Calculated properties

When the Σ3 (112) symmetric tilt grain boundary about the [1-10] axis in CsCl-type NiAl, with Ag substituting for Ni (solute concentration per unit boundary area: 1.24 nm⁻²) is calculated with r²SCAN, the shortest silver-aluminum distance is 2.54 Å, the shortest silver-nickel distance is 2.56 Å and the increase in normal expansion over the pure, solute-free grain boundary is 0.05 Å.